Computed values

Task: estimate the r2SCAN result for Zr4CN3 in R-3m.
Answer: DOS within ~0.2 eV of EF 0.296 states/eV per atom

Task: estimate the OFR2 result for CdSnAsSb in R3m (+4.5% uniaxial strain along [0001]).
Answer: DOS within ~0.2 eV of EF 0.081 states/eV per atom, energy difference ΔE with respect to the unstrained lattice 11.05 meV atom⁻¹ and uniaxial stress (tension positive) 2.756 GPa

Q: What does r²SCAN+rVV10+SOC give for ZrSnSe2Te2 in P3m1?
A: The DOS within ~0.2 eV of EF is 0.154 states/eV per atom.

Task: estimate the HSE06 result for SnGe3Pb6 in I-4m2.
Answer: DOS within ~0.2 eV of EF 0.183 states/eV per atom